amorphous form of InGaZnO4, Ga atom (neighbours O at 1.78, 1.85 and 1.87 Å; H at 1.63 Å; nearest metal Zn at 2.87 Å; 1.63 Å from the defect) at an O vacancy holding one H (charge +1; as H on metal; the missing O was bonded to 2 In, 1 Ga and 1 Zn; nearest metals Ga at 1.7 Å, In at 2.4 Å, Zn at 2.6 Å, In at 2.8 Å and Zn at 3.2 Å)
functional: r²SCAN
remark: not checked against measurements; a learned potential made the glass; without the cell's charged background, about 0.2 eV higher per unit of positive charge; with the core hole its sign may differ
initial-state Ga 1s core-level binding energy shift relative to the Ga average in the defect-free film: 0.36 eV
ΔEB(Ga 1s, initial state) with respect to the same site in the defect-free cell: 0.29 eV